DFT results

EuGeS3 (P-1, #2) was studied in PBE+U, where its maximum atom-resolved spin moment equals 6.740 μ_B. Within PBE+U, YMnGe2O7 (Cmme, #67) is found to have a maximum atom-resolved spin moment of 3.850 μ_B. ilmenite-type MnSnO3 (R-3) (+3% biaxial strain in the (0001) plane) was studied in hybrid DFT (HSE06), where its maximum atom-resolved spin moment equals 4.582 μ_B. SrCr3Bi4O12 (Im-3) was studied in PBE+U, where its maximum atom-resolved spin moment equals 3.610 μ_B.